Computed values

compound & symmetry & case & functional & remark & result \\
\hline
Al3Sc & Pm-3m & Sc vacancy & PBEsol + defect scattering theory & not checked against measurements & residual resistivity per atomic percent in the dilute limit 13.4 μΩ cm per at.% \\
monoclinic hafnia & - & interstitial gold (Au$_{i}$), most stable configuration of each charge state & r2SCAN & a doubtful state; not checked against measurements & relaxation volume at charge -1, Fermi level at the top of the valence band 13.8 Å³; Ω$_{rel}$ for q = -1 with E$_F$ at the conduction-band minimum 13.0 Å³; biaxial strain coefficient of the formation energy ((001) plane, tensile strain positive) in charge state -1, Fermi energy at the valence-band maximum -185 meV/%; strain coefficient of the formation energy for uniaxial stress along [100], tension positive, charge state q = -1, E$_F$ = VBM -86 meV/% \\
TiSi$_2$ (titanium disilicide) & Fddd & palladium-for-silicon substitution (Pd$_{Si}$), a shortest, b intermediate, c longest & LAK + defect scattering theory & not checked against measurements & direction-averaged residual resistivity per atomic percent in the dilute limit 30.8 μΩ cm per at.% \\
zinc-blende boron arsenide & - & interstitial molybdenum (Mo$_{i}$), chemical potentials referenced to the elemental phases & rev-vdW-DF2 with HSE06 band edges & a lower state may be missing; not checked against measurements & defect formation energy at mid-gap 5.21 eV; ground-state defect charge for E$_F$ − E$_V$ = E$_g$/2 0.00 e \\